Computed values

| Compound | Space group | Theory | Volume [Å³ per atom] |
|---|---|---|---|
| Al<sub>3</sub>O<sub>6</sub>Ti | R3 | MACE-MPA-0 (machine-learned potential) | 9.2 |